DFT results

MgCoIr [Cmcm], neutral magnesium monovacancy, Mg-rich / DFT-PBEsol / ΔE_f: 3.09 eV
ordered Hg0.5Cd0.25Zn0.25S [I-42m], neutral zinc monovacancy, Zn-rich / DFT-r2SCAN / ΔE_f: 3.82 eV
Ruddlesden–Popper bilayer strontium ruthenate [Ccce], neutral oxygen monovacancy, O-rich / DFT-r2SCAN / ΔE_f: 3.84 eV
MnPt12Sn3 [P4/mmm], neutral tin monovacancy, Sn-rich / DFT-r2SCAN / ΔE_f: 2.52 eV
Pb3Zr2TiO9 [P3m1], neutral oxygen monovacancy, O-rich / DFT-r2SCAN / ΔE_f: 5.17 eV
Cu5In17Se28 [P1], neutral copper monovacancy, Cu-rich / r2SCAN+rVV10 / ΔE_f: -0.22 eV
Cs3Y4Cu6O4I13 [Pmma], neutral copper monovacancy, Cu-rich / DFT-PBEsol / ΔE_f: -0.09 eV
ScIn(BO3)2 [R-3], neutral O vacancy, O-rich / DFT-r2SCAN / ΔE_f: 6.11 eV
NiTh5O8 [P-3m1], neutral oxygen monovacancy, O-rich / DFT-r2SCAN / ΔE_f: 5.91 eV
NiTeO3 [P63], neutral O vacancy, O-rich / r2SCANh / ΔE_f: 3.37 eV
AgNi4O8 [I4/m], neutral oxygen monovacancy, O-rich / DFT-r2SCAN / ΔE_f: 1.60 eV
MgZr3N [Pm-3m], neutral nitrogen monovacancy, N-rich / DFT-r2SCAN / ΔE_f: 4.61 eV
ThCr2Si2-type YIr2Si2, neutral yttrium monovacancy, Y-rich / DFT-r2SCAN / ΔE_f: 4.28 eV
Mg2AlSiSe4 [P-3m1], neutral selenium monovacancy, Se-rich / DFT-HSE06 / ΔE_f: 2.33 eV
Sc2GaSiSe4 [P-3m1], neutral Se vacancy, Se-rich / DFT-HSE06 / ΔE_f: 3.40 eV
LiMoN2 [R3m], neutral nitrogen monovacancy, N-rich / DFT-r2SCAN / ΔE_f: -1.44 eV
LaCuO3 [R-3c], neutral oxygen monovacancy, O-rich / r2SCAN+U / ΔE_f: 1.15 eV
Fe4C13O12S4 [P-1], neutral oxygen monovacancy, O-rich / r2SCAN+rVV10 / ΔE_f: 5.60 eV
MgHfSe3 [R-3], neutral Se vacancy, Se-rich / DFT-r2SCAN / ΔE_f: 4.29 eV
LaAlGe3O9 [R-3], neutral O vacancy, O-rich / DFT-r2SCAN / ΔE_f: 4.22 eV
Bi2S3 [P21/c], neutral S vacancy, S-rich / r2SCAN+rVV10 / ΔE_f: 0.97 eV
FeRh3Zn2 [P-3m1], neutral iron monovacancy, Fe-rich / DFT-r2SCAN / ΔE_f: 2.64 eV
RhTc2O6 [P-31m], neutral oxygen monovacancy, O-rich / DFT-r2SCAN / ΔE_f: 3.60 eV
KBaPdTaO6 [F-43m], neutral oxygen monovacancy, O-rich / r2SCAN+rVV10 / ΔE_f: 2.29 eV